First-principles data

amorphous SiO2 surface bearing 1.4 free OH groups per square nanometer, etch step (*O)SiF3 + HF(g) → *OH + SiF4(g) (HF breaking the last Si-O back bond; once the site has reacted with 2 HF), at the Si that starts bonded to F at 1.56, F at 1.57, F at 1.58 and O at 1.59 Å, whose 1.59 Å bond breaks, 1.45 nm² cell
functional: r2SCAN+rVV10
remark: one patch of a glass that a learned potential made; one site of one small amorphous model; the surface is metastable, as it has a lower form
position of the slab's highest filled level prior to reaction, with the vacuum level set to zero: -8.30 eV
pre-reaction lowest unoccupied energy level of the slab with respect to vacuum: -2.38 eV
highest occupied orbital energy ε_HOMO of the slab relative to E_vac (post-step, any volatile product removed): -8.01 eV
vacuum-referenced energy of the slab's lowest unoccupied state after reaction and desorption of any volatile product: -2.01 eV

dimerized Si(100)-(2×1) with one terminal Si-H bond per dimer atom, etch step (*Si)2(*SiH)Si(NH2) + HCl(g) → (*Si)2SiCl(NH2) + *SiH2 (HCl breaking the Si-Si dimer bond), 1.18 nm² cell
functional: r2SCAN+rVV10
remark: its k-points omit Γ, so the gap may be too wide
position of the slab's highest filled level prior to reaction, with the vacuum level set to zero: -4.96 eV
pre-reaction lowest unoccupied energy level of the slab with respect to vacuum: -3.28 eV

initially bare HfO2(-111) (monoclinic phase) + 5.3 HF/nm² adsorbed, 1.31 nm² cell
functional: r2SCAN+rVV10
remark: a rebuilt layer, which a real surface needn't reach
valence band maximum of the slab relative to vacuum: -6.81 eV
slab EC relative to the vacuum level: -2.37 eV